| formula | space group | system | theory | remark | result |
|---|---|---|---|---|---|
| breakup of surface-bound CH3CC into an adsorbed CH2CC fragment and one hydrogen adatom on the scandium/silicon-terminated (010) face of ScSi (c the shortest axis, b the longest) | - | - | harmonic transition-state theory on rev-vdW-DF2 | this method missed its lab check on barriers | log10 of the forward rate constant in s⁻¹ (200 °C) 4.6; log10 of the forward rate constant in s⁻¹ (300 °C) 5.9; log10 of the forward rate constant in s⁻¹ (400 °C) 6.8; log10 of the backward rate constant in s⁻¹ (300 °C, per site at unit coverages) 4.3 |
| Al-doped tetragonal (P42/nmc) ZrO2 with Al on 6.25% of cation sites and compensating vacancies on 1.56% of O sites | - | coherent with the (001) plane of the polar phase at -2% biaxial strain, in its own most stable orientation, one SQS supercell (Zr30Al2O63) | DFT-LDA | the same calculation in r2SCAN+rVV10 missed its lab check | energy relative to the polar Pca21 film -25.7 meV per formula unit |
| a-InGaZnO (In:Ga:Zn = 1:3:2) | - | O atom (bonded to 1 In, 1 Ga and 1 Zn; 3.66 Å from the defect) at interstitial H (charge -1; as H on metal; nearest metals Zn at 1.8 Å, In at 1.9 Å, Ga at 2.7 Å, In at 3.2 Å and Ga at 3.2 Å) | r²SCAN | such values missed their lab check; a learned potential made the glass; usually not the lowest form at this charge | quadrupole coupling C_Q of ¹⁷O 5.41 MHz; field-gradient asymmetry η 0.33 |
| a-InGaZnO (In:Ga:Zn = 5:1:6) | - | In atom (bonded to 5 O at 2.05 to 2.25 Å), non-defective cell, melt-quench realization 2 | LAK on r2SCAN geometries | such values missed their lab check, which had only other elements; a learned potential made the glass | quadrupole coupling C_Q of ¹¹⁵In 150 MHz |
| a-InGaZnO (In:Ga:Zn = 1:3:6) | - | Zn atom (bonded to 5 O; to 4 O without the defect; 3.70 Å from the defect) at an O vacancy (charge 0; the missing O was bonded to 1 Ga and 3 Zn; nearest metals Ga at 1.6 Å, Zn at 1.6 Å, Zn at 1.9 Å, Zn at 2.5 Å and Zn at 3.3 Å) | LAK on r2SCAN geometries | such values missed their lab check; a learned potential made the glass | quadrupole coupling C_Q of ⁶⁷Zn -18.8 MHz |
| layered hexagonal (held flat) AlN with Mg on 8.33% of the cation sites and Ta on 4.17% of the cation sites | - | stress-free, one quasi-random Al42Mg4Ta2N48 cell | r2SCAN+rVV10 | not checked against measurements | lattice constant a 3.327 Å; lattice constant c 4.168 Å |
| the gas-phase reaction CH2CHCHCCCH2 → CH2CHCCCCH2 + H | - | - | rev-vdW-DF2//PBE0-D3(BJ) | - | reaction enthalpy at 298 K 360.0 kJ/mol |
| CaF2 | Fm-3m | fluorite-type structure, in tension along [110], other stresses relaxed | r²SCAN | - | volume change (at 1% tensile strain) 0.4 %; volume change (at 2.5% tensile strain) 1.0 %; volume change (at 5% tensile strain) 2.1 %; volume change (at 7.5% tensile strain) 3.4 %; volume change (at 10% tensile strain) 4.7 % |